Calculated properties

With HSE06, we obtain for BaPtWO₆ in P312 a calculated direct gap Eg,dir of 3.324 eV.

With vdW-DF-C09, we obtain for Ca₃Nb₂O₈ in C2/m (remark: doubtful: it relaxed to a cell whose proportions differ from the given one's by over 8%) a volume of 14 Å3/atom.

Calculations on PdAuSn₄ in P4/mmm with SevenNet-l3i5 (machine-learned potential) yield a C11 of 71.51 GPa, a C12 of 61.13 GPa, a C13 of 49.57 GPa, a C33 of 68.84 GPa and a C44 of -4.23 GPa.

Calculations on Sr4AsP in Cmcm with PET-OMAD-S (machine-learned potential) yield a bulk modulus B0 of 32 GPa.

Calculations on LaYAgZn in P4mm with r2SCAN yield a volume of 25 Å3/atom.

Calculations on IrRh₂Pt in I4̄m2 with SevenNet-l3i5 (machine-learned potential) yield a volume of 15 Å3/atom.

Calculations on Eu3Mg2Cu2P4 in P-3m1 (on the lattice of Ba3Mg2Cu2P4) with PBEsol yield a density of states within about 0.4 eV of the Fermi energy of 2.030 states/eV per atom, a spin polarization near EF of 97.13 % and a highest spin magnetic moment among all atomic sites of 6.874 μ_B.

With PBEsol, we obtain for CaYRh₂ in Fm3̄m (in the CaYPt₂ lattice) a density of states within about 0.2 eV of the Fermi energy of 0.372 states/eV per atom, a mean Fermi speed of 7.603 10⁵ m/s, a ħω_p (directional average) of 5.410 eV and a direction-averaged resistivity scaling figure of merit (ρ0λ) of 13.53 10⁻¹⁶ Ω m².

With PET-OMAD-S (machine-learned potential), we obtain for Al₂NP in Cm a lowest zone-center optical phonon frequency (negative if imaginary) of 130.7 cm-1.

With PBEsol, we obtain for Cr3Ge in Pm-3m a lowest zone-center optical phonon frequency (negative if imaginary) of 77.56 cm-1.

With PET-OMAD-S (machine-learned potential), we obtain for CuIn2PSe2 in I-4m2 a C44 of 33.25 GPa, a νH of 0.328, a longitudinal sound speed in the polycrystalline material of 4.139 km s⁻¹, an aggregate shear-wave velocity VS of 2.093 km s⁻¹ and a Debye characteristic temperature from elastic data of 240.5 K.

Calculations on ordered Sr₀.₅Ca₀.₅Cl₂ in P4/mmm (m/n superlattice, m = 1, n = 1) with TASK yield an electron band mass of 1.31 m0.

With PBEsol, we obtain for ordered In₀.₅Ga₀.₅AlO₃ in R3̄ (uniaxially strained by +1% along [0001]) a volume of 11 Å3/atom.

With r²SCAN+rVV10, we obtain for InAl₄N₂P₃ in R3m ((101̄0) biaxial strain, ε = +2%) a volume of 18 Å3/atom.

Calculations on Hg₃SbS₄ in P4̄3m with HSE06 yield a lowest zone-center optical phonon frequency (negative if imaginary) of -36.53 cm-1.

Calculations on RbZnSb in F4̄3m with LDA yield a lowest zone-center optical phonon frequency (negative if imaginary) of 113.9 cm-1.